Simulation summary

1. Hg2SiS4 [I-42m]: HSE06 formation energy -0.47 eV per atom
2. Sr2AsBr [R-3m, No. 166]: r2SCAN+rVV10 formation energy -1.85 eV per atom
3. LiLa3Se4 [Pm-3m]: r2SCAN+rVV10 formation energy -2.13 eV per atom
4. Th7Ni3 [P6_3mc, No. 186]: r2SCAN formation energy -0.26 eV per atom
5. BaCu2SiS4 [I222]: HSE06 formation energy -1.07 eV per atom
6. CrTi4N5 [I4/m, No. 87]: r2SCAN formation energy -1.70 eV per atom
7. ZrSnF6 [P2/c, No. 13]: PBE0 formation energy -3.32 eV per atom
8. pilsenite (Bi4Te3) [R-3m]: LDA formation energy -0.16 eV per atom
9. FeTaSe3 [P21/m]: r2SCAN+rVV10 formation energy -0.70 eV per atom
10. TaIr [Pmma, No. 51]: r2SCAN formation energy -0.64 eV per atom
11. Zn3SeS2 [Cc, No. 9]: r2SCAN+rVV10 formation energy -0.92 eV per atom
12. CaGeTe2 [R-3m, No. 166]: r2SCAN+rVV10 formation energy -0.90 eV per atom